ωB97M-V//r2SCAN+rVV10 gives the reaction O-H* + TiBr4 → O-TiBr3* + HBr on amorphous SiO2 with 4.1 OH per nm² (1.45 nm² cell) (remark: r2SCAN+rVV10 missed its lab check on barriers; a higher saddle may lie on the way; a lower path may exist; one patch of a glass that a learned potential made; the slab has a lower form) a transition-state energy (relative to the separated reactants) of -0.17 eV.